Computed values

Holes in delafossite CuLaO2 was studied in HSE06 + SOC, where its S (600 K, doping 1e+18 cm⁻³) equals 842 uV/K, its S (600 K, doping 1e+19 cm⁻³) equals 643 uV/K, its S (600 K, doping 1e+20 cm⁻³) equals 445 uV/K and its S (600 K, doping 1e+21 cm⁻³) equals 247 uV/K.